Q: What does harmonic transition-state theory on optB88-vdW//rev-vdW-DF2 give for AlH3Cl* → AlH3* + Cl*, Al/Cu-terminated η2-CuAl(001), axes b < c < a (remark: the same calculation in rev-vdW-DF2 missed its lab check on barriers; an earlier saddle may be higher)?
A: The log10 of the forward rate constant in s⁻¹ (200 °C) is 9.8, the log10 of the forward rate constant in s⁻¹ (300 °C) is 10.3, the log10 of the forward rate constant in s⁻¹ (400 °C) is 10.7 and the log10 of the backward rate constant in s⁻¹ (300 °C, per site at unit coverages) is 10.5.

Q: What does PBEsol on HSE06 geometries give for B incorporated on the Al sublattice paired with Y incorporated on the Al sublattice in AlN (q = -1, S = 1/2, approximate Cs symmetry)?
A: The net spin on all the Al atoms is 0.30 electrons, the net spin on all the B atoms is 0.37 electrons, the net spin on all the N atoms is 0.30 electrons and the net spin on all the Y atoms is 0.03 electrons.

Q: What does DFT-r2SCAN give for an ordered alloy with selenium at a site fraction x = 1/16 on the germanium sublattice of Ge (space group Fd-3m) (F-43m Ge15Se simulation cell, zero net charge)?
A: The mean lattice constant a (of the host's cell) is 5.741 Å.

Q: What does r2SCAN+rVV10 give for one N2 molecule in HfAl2O5 (amorphous) (saddle-point configuration at one amorphous cell's bottleneck, nearest atom 1.89 Å from the bottleneck center in the gas-free matrix, minimum penetrant–matrix distance N–O 2.03 Å) (remark: a learned potential made the glass; for the intact gas, which may also react with the glass; the gas reacts beyond the saddle; the gas is partly an ion, which semilocal DFT favours; a lower path may be missing)?
A: The Bader charge of the molecule is -0.33 e, the bond length in the molecule is 1.134 Å, the largest displacement of an atom of the glass is 0.48 Å and the strain energy of the glass is 1.84 eV.

Task: estimate the rev-vdW-DF2 result for the reaction Rh(C2H4)2(Cp)* → Rh(C2H4)2* + (Cp)* on Rh(111) precovered with 7.6 CO per nm² (1.57 nm² surface supercell) (remark: this method missed its lab check on clean surfaces' barriers; any barrier to entering the layer is left out; DFT didn't follow the whole path).
Answer: energy of the transition state relative to the gas-phase reactant -1.50 eV

Q: What does HSE06 ΔSCF on r2SCAN+rVV10 geometries give for an O atom (bonded to C, and to In of the surface; accepting an H bond from O) of intact adsorbed hexafluoroacetylacetone (enol) on bare bixbyite In2O3(111) (coverage 0.56 per nm²) (remark: not checked against measurements)?
A: The core-level O 1s binding-energy shift (relative to O bonded to C in gaseous Hhfac) is -2.24 eV.

Task: estimate the DFT-HSE06 result for o-HfO2 (Pca2_1) anion-doped with Se on 1.56% of the anion sublattice (supercell of Hf32O63Se, σij = 0 for all components).
Answer: mean static permittivity (at fixed strain) 21.7, static permittivity along the long axis a (at fixed strain) 19.2, static permittivity along b (at fixed strain) 23.4 and static permittivity along the polar axis c (at fixed strain) 22.4

Q: What does rev-vdW-DF2 give for an ordered monolayer of the thiol C11H25NS (R-SH → RS* + ½ H2, R = 11-aminoundecyl) on bare Al(111) (3.63 molecules per nm², 1 per cell)?
A: The number of gauche bonds in the tails is 0 per cell, the mean number of bonds to the surface is 2 per molecule and the mean bond length from the molecule's S to the surface's Al is 2.45 Å.